DFT results

Compound	System	Method	d_min(La–Se), q = +2 [angstrom]	off-centre displacement of the La atom at charge +2 [angstrom]	d_min(La–Se), q = 0 [angstrom]	off-centre displacement of the La atom at charge 0 [angstrom]
monoclinic arsenic(III) selenide	La incorporated on the As sublattice (LaAs), Wyckoff position 4e, coordinated by 3 Se at 2.42 Å on average	r2SCAN+rVV10	2.95	1.23	2.94	0.86